Computed values

When Zr(Hf)-Y(Hf) in monoclinic HfO2 (space group P21/c, #14) (charge 0, spin 1/2, about C1 symmetry, nucleus: Zr with 7 O at 1.99 to 2.26 Å, part of the defect, 3.72 Å from the atom with the most spin) is calculated with DD-PBE0 on HSE06 geometries (remark: the isotropic part lacks core polarization), the ⁹¹Zr anisotropic hyperfine coupling constant b (A∥ = a + 2b) is -0.13 MHz.
When cleavage through a sheet of Sc on Mo sites in the (100) plane of Mo (space group Im-3m) (2.52 Sc per nm² or 1 per 4 primitive cells of the plane, neutral cell, cut between atomic planes 1.58 Å apart) is calculated with RPBE on rescaled r²SCAN geometries (remark: the same calculation in r2SCAN missed its lab check; may be of another magnetic state), the change in relaxed work of separation per Sc atom (bulk-to-surface segregation energy, negative if embrittling) is -1.50 eV and the relative change in relaxed cleavage energy compared with the pristine crystal is -10.0 %.